Computed values

PET-OMat-S (machine-learned potential) run on ordered Mg0.5Cd0.5Te in No. 115 finished: volume = 35 Å³/atom